Compound, Space group, Functional, Result
MoMnO4, Cmmm, GGA-PBE, net spin moment 0.69 μB/atom
HfW2GeO8, P4/mmm, GGA-PBEsol, "near-Fermi-level density of states (DOS, window half-width ≈ 0.4 eV) 0.458 states/eV per atom"